DFT results

At the MS0 level, a neutral Se vacancy in Cd3S2Se (P63mc) (36-atom cell) shows a calculated widest band gap in the vicinity of the Fermi level of 1.355 eV and a calculated ε(lowest unoccupied) − ε(highest occupied) of 1.355 eV.

At the hybrid DFT (HSE06) level, LiNbO3-type ZnSnO₃ shows a calculated widest band gap in the vicinity of the Fermi level of 3.198 eV and a calculated ε(lowest unoccupied) − ε(highest occupied) of 3.198 eV. When ZnSnO3 (R3c) is measured, the band gap is 3.4 eV.

At the hybrid DFT (HSE06) level, a neutral Fr vacancy in Fr2PdBr6 (Fm-3m) (36-atom cell) shows a calculated widest band gap in the vicinity of the Fermi level of 1.638 eV, a calculated ε(lowest unoccupied) − ε(highest occupied) of 0.000 eV and a largest atomic spin magnetic moment of 0.043 μ_B.

According to r2SCAN0, Si substituting for As (site 1 of 2) in Al3PAs2 (P63mc) (1 in 16) has a calculated widest band gap in the vicinity of the Fermi level of 2.019 eV and a calculated ε(lowest unoccupied) − ε(highest occupied) of 0.000 eV.